HSE run on Zn3Cd2In2S8 (zinc cadmium indium sulfide) (F222), -3.6% biaxial strain in the (001) plane finished: calculated lowest direct bandgap = 2.297 eV, energy difference ΔE with respect to the unstrained lattice = 14.04 meV per atom, average in-plane normal stress (+ tensile, − compressive) = -2.783 GPa